Crystal	Symmetry	Case	Functional	Remark	Result
Pt6ReCr	P4/mmm, no. 123	-	PET-OMat-S (machine-learned potential)	-	bulk modulus 206 GPa
Fe5Hf	F-43m, no. 216	-	PBEsol	-	volume 12.5 Å³/atom
ordered Cd0.25Hg0.5Zn0.25S	P3m1, no. 156	-	r²SCAN	-	lowest optical phonon at the zone centre (negative if imaginary) 20.58 cm⁻¹
Sn2Ag2YCa	P-3m1, no. 164	-	SOGGA	-	formation energy -0.59 eV/atom
AgSb2PSe2	I-4m2, no. 119	with the lattice vectors of AgIn2PSe2	PBEsol	-	density of states within about 0.2 eV of the Fermi level 0.463 states/eV per atom
ScZr2Ag3Al3	Amm2	-	HISS+SOC	-	density of states within about 0.2 eV of the Fermi level 0.357 states/eV per atom
Nb2NiLaO7Cl	P4/mmm, no. 123	-	MS-PBEl	doubtful: the run may have ended in a false, metastable or unconverged electronic or spin state	density of states within about 0.4 eV of the Fermi level 0.183 states/eV per atom; largest spin moment on one atom 0.000 μB
Sn3SSe5	Cm, no. 8	-	MGGAC	doubtful	electron effective mass 0.38 m_e
GeHfO3	Pm-3m, no. 221	P = 12 GPa	BLYP	doubtful	hole mass (harmonic mean over directions) 1.596 m_e
FeNiPt2	P-1	-	HSE06	-	volume 13.9 Å³/atom
Zn4Cd2S2TeSe3	Cm, no. 8	uniaxial [001] strain of +1%	PBEsol	-	hole mass (harmonic mean over directions) 0.227 m_e; energy relative to the unstrained cell 0.427 meV/atom; uniaxial stress, positive in tension 0.652 GPa
Al5GaP4As2	Cm, no. 8	(001) in-plane biaxial strain of -1%	GFN1-xTB (tight binding)	-	volume 21.4 Å³/atom
TeCl	P-1, no. 2	-	LDA	-	electron effective mass 0.29 m_e
AlGa2B2As5	Cm, no. 8	Cm ordered phase, 50% dissimilar pairs	LDA	doubtful: it includes the strain energy of another functional's geometry	energy relative to the Cm order with 42% unlike pairs 0.205 meV/atom
OsBa2P2	I4/mmm, no. 139	P = 1 GPa	r²SCAN	-	volume 30.3 Å³/atom
VZr2Ge6	C222, no. 21	-	BLYP	-	computed band gap 0.00 eV